When Rh(CH$_{2}$CHCH$_{2}$)(CO)$_{2}$ adsorbed on a MnP-type RhSi(011) slab (axes b < a < c), Si-terminated and precovered with 7.6 Cl per nm² (supercell area of 1.58 nm²) is calculated with rev-vdW-DF2 (remark: the layer rearranges into a higher form than its reference, and a lower one may exist), the closest Rh(ads)–Si(surf) contact is 2.36 angstrom, the shortest adsorbate-surface Rh-Rh bond length is 2.74 angstrom, the closest C(ads)–Si(surf) contact is 1.92 angstrom, the closest C(ads)–Rh(surf) contact is 2.07 angstrom, the longest Rh-C bond length in the adsorbate is 2.36 angstrom and the maximum C-C bond length within the adsorbate is 1.49 angstrom.